Crystal  Symmetry  Functional  Mean atomic volume [Å³ per atom]
NaSc5Te8  C2/m  r2SCAN+rVV10  31
Cu3Si  Imm2  r2SCAN meta-GGA  12
TiVSn4  I4/mcm  r2SCAN meta-GGA  22
La2CoMnO6  C2/m  r2SCAN+U  12